Within HSE12s, a Ni_Cr center in rhombohedral Mo2CrMn3 (space group R-3m) (1 out of 4) (remark: doubtful: the cells may be in different spin or electronic states, so their differences needn't come from the stated change) is found to have a density of states N(E) averaged over approximately EF ± 0.4 eV of 0.694 states/eV per atom.

Within r2SCAN+SOC, Li substituting for Zn in ScHfRhZn (space group P4mm) (1 in 8) is found to have a density of states N(E) averaged over approximately EF ± 0.4 eV of 0.649 states/eV per atom.

Within HSE06, a Ge_Al center (site 6 of 10) in trigonal AgAl5 (space group P3m1) (1 out of 40) is found to have a density of states N(E) averaged over approximately EF ± 0.4 eV of 0.330 states/eV per atom.

Hf substituting for Ti in TiV5Sn2 (space group P-4m2) (1 in 4) was studied in r2SCAN+SOC, where its density of states N(E) averaged over approximately EF ± 0.4 eV equals 1.244 states/eV per atom.

Within HSE06, a Ti_W center (site 3 of 5) in tetragonal W5GeSi9 (space group I4mm) (with 10% titanium) is found to have a density of states N(E) averaged over approximately EF ± 0.4 eV of 0.148 states/eV per atom.

Within PBEsol, a neutral Pt vacancy (site 3 of 3) in Pt5Ag3 (space group Cmmm) (32-atom cell) is found to have a density of states N(E) averaged over approximately EF ± 0.4 eV of 0.847 states/eV per atom.

Within PBEsol, tetragonal SrLaNiO4 (space group I4mm) is found to have a density of states N(E) averaged over approximately EF ± 0.4 eV of 0.194 states/eV per atom and a maximum spin magnetic moment on a single atom of 0.000 μ_B.

rhombohedral Nb3Ru4In (space group R-3m) was studied in PBEsol, where its density of states N(E) averaged over approximately EF ± 0.4 eV equals 0.995 states/eV per atom.